DFT results

We ran r²SCAN on r²SCAN+rVV10 geometries on the adsorbed product of the step O-H* + (O)2HfCl2* → (O)3HfCl* + HCl (earlier: HfCl4 binds at O-H and loses Cl as HCl, then the grafted group loses Cl as HCl to another O-H) on a-SiO2 (4.1 OH/nm²) (adsorbate coverage of 0.69 per nm²) (remark: one small patch, and a learned potential made the glass; the surface is metastable, as it has a lower form; the product may have lower forms) and found that its vacuum level with the adsorbate relative to that of the adsorbate-free surface is 0.05 eV. We ran r2SCAN on an In atom (bonded to 6 O; to 5 O without the defect; 2.62 Å from the defect) at interstitial H (charge -1; as a hydroxyl; nearest metals In at 2.6 Å, In at 2.6 Å, In at 2.8 Å, Zn at 3.1 Å and In at 3.2 Å) in amorphous In-Ga-Zn oxide (In:Ga:Zn = 2:2:1) (remark: such values missed their lab check, which had only other elements; a learned potential made the glass; metals trap two of the electrons, and in HSE06 such forms are almost never as stable as charge +1; includes a lasting rearrangement of the glass) and found that its nuclear quadrupole interaction constant C_Q(¹¹⁵In) is 111 MHz and its quadrupolar asymmetry is 0.82. When AlN (P6_3mc, #186) (wurtzite, [2-1-10] tension at a fixed hydrostatic pressure of 8 GPa, other stress components relaxed, stress and strain relative to the hydrostatic state) is calculated with r2SCAN, the enthalpy per atom at 1% tensile strain relative to zero strain is 1.1 meV/atom, the enthalpy per atom at 2.5% tensile strain relative to zero strain is 6.6 meV/atom, the enthalpy per atom at 5% tensile strain relative to zero strain is 25.1 meV/atom, the enthalpy per atom at 7.5% tensile strain relative to zero strain is 53.6 meV/atom, the enthalpy per atom at 10% tensile strain relative to zero strain is 90.1 meV/atom and the enthalpy per atom at 12.5% tensile strain relative to zero strain is 132.4 meV/atom. We ran HSE06 band edges on the r²SCAN+rVV10 line-up on a short-circuited Pt(001)/BaTiO3(001)/Pt(001) capacitor with a tetragonal P4mm film (25 cation planes thick, ending in TiO2, fcc Pt strained to fit the film, abrupt single-domain model) (remark: this method missed its lab check; carriers spilled into the film in r2SCAN+rVV10, so barriers and fields reflect a pinned band edge, not the interface) and found that its electron SBH at the interface on the tail side of the polarization vector is 0.75 eV, its electron SBH at the interface on the head side of the polarization vector is 0.15 eV, its p-type SBH (polarization away from the interface) is 2.57 eV and its Schottky barrier for holes Φ_Bp (P toward the contact) is 3.17 eV. We ran r²SCAN-D4//ωB97X-D3(BJ) on the gas-phase dissociative ionization e⁻ + SnMe3(CF3) → SnMe3⁺ + CF3 + 2 e⁻ (remark: not checked against measurements) and found that its thermodynamic threshold energy at 0 K is 9.19 eV. When substitutional Be on the Ga site in GaInZnO4 (R3m, #160) is calculated with r²SCAN with HSE06 band edges + a polaron self-interaction correction (remark: such peaks were too low in GaN; this method missed its lab check on levels), the luminescence band maximum for radiative capture of an electron by the defect with charge 0 is 0.65 eV. We ran r²SCAN on r²SCAN+rVV10 geometries on an N atom (in C6H6N; bonded to H and C, and to 2 Mo of the surface) of the adsorbed product of the step aniline → NHPh* + H* (aniline dissociates at a bond to H) on pristine molybdenum (110) substrate (adsorbate coverage of 0.89 per nm²) (remark: the product may have lower forms) and found that its ground-state QTAIM charge of N is -1.32 e, its final-state Bader charge of N, including the core-hole charge is -1.28 e and its adsorbate's uptake of Bader electrons in response to core ionisation (overstates the charge transfer) is 0.71. When beta-ZrSi (Cmcm) is calculated with RPBE (remark: not checked against measurements), the resistivity–mean free path product for transport along a, constant-λ approximation is 26.8 ×10⁻¹⁶ Ω m², the ρλ along the b axis at constant λ is 24.1 ×10⁻¹⁶ Ω m², the product of bulk resistivity and electron mean free path for current along c, with constant mean free path is 21.3 ×10⁻¹⁶ Ω m² and the ρλ averaged over directions at constant λ is 23.8 ×10⁻¹⁶ Ω m². We ran transition-state theory on ωB97M(2)//PBE0-D3(BJ) on the gas-phase reaction RuI3 + NH3 → RuI2(NH2) + HI (remark: not checked against measurements; the products need a change of spin; the barrier from the reactants' complex may be much higher) and found that its log10(k′/s⁻¹), with k′ the pseudo-first-order rate constant at 100 Pa co-reactant and 200 °C is -6.2, its log10(k′/s⁻¹), with k′ the pseudo-first-order rate constant at 100 Pa co-reactant and 300 °C is -4.5 and its log10(k′/s⁻¹), with k′ the pseudo-first-order rate constant at 100 Pa co-reactant and 400 °C is -3.3. We ran PBEsol at r²SCAN's lattice on a substitutional N atom in Si-I (charge +1, Td symmetry, atom: the defect's N, with 4 Si as neighbours) and found that its Einstein wavenumber ν̃_E in the stiffest direction with the remaining atoms held fixed (supercell of 64 sites, one k-point) is 416 cm^-1. We ran DD-r²SCAN on Sr on Hf's site next to interstitial H in monoclinic HfO2 (P21/c) (net spin 1 μB at charge 0 and 0 μB at charge -1) (remark: one charge is never the lowest (negative U); the host also self-traps holes; such values missed their lab check) and found that its vertical absorption energy for exciting a valence band electron to the defect at charge 0 is 3.08 eV. When chlorine at a Σ = 7 (111) twist boundary in an fcc copper bicrystal (on the Cu site under the strongest compression, 1 solute/1.16 nm²) is calculated with r2SCAN (remark: this method missed its lab check), the solute segregation energy, referenced to a substitutional site in bulk Cu (negative values favour segregation) is 0.00 eV. We ran r²SCAN+rVV10 on wz-GaN with a cation-site Sc concentration of 50% ((0001) epitaxial film, biaxial strain of +2%, alloy modelled by one Ga24Sc24N48 SQS, spatially uniform P reversal passing through hexagonal BN-like layers) (remark: not checked against measurements) and found that its ferroelectric switching barrier is 90.0 meV per formula unit and its E_reversed − E_initial (dopants fixed in place) is 2.2 meV per formula unit. When substitutional Ag on the Si site in zinc-blende SiGe (ordered alloy, lowest-energy configuration for each charge state) is calculated with HSE06 (remark: the spin is unsure; not checked against measurements), the relaxation volume in charge state 0 is 7.7 Å³, the strain derivative of the formation energy in charge state 0 under tensile biaxial strain in the (001) plane is -53 meV/% and the strain coefficient of the formation energy for uniaxial stress along [110], tension positive, charge state q = 0 is -25 meV/%. When the Σ75 (7-51)[11-2] symmetric tilt grain boundary in rock-salt TiN is calculated with r2SCAN (remark: not checked against measurements), the grain boundary formation energy is 2.356 J/m2 and the excess volume per unit area is 0.48 Å. We ran r²SCAN-D4//ωB97X-D3(BJ) on gaseous SnHEt (name: ethylhydridotin) (remark: not checked against measurements) and found that its first vertical ionization energy is 8.06 eV, its adiabatic ionisation energy is 7.72 eV, its vertical electron affinity EA_v is 1.06 eV, its EA_adiab is 1.15 eV and its anion vertical detachment energy is 1.15 eV.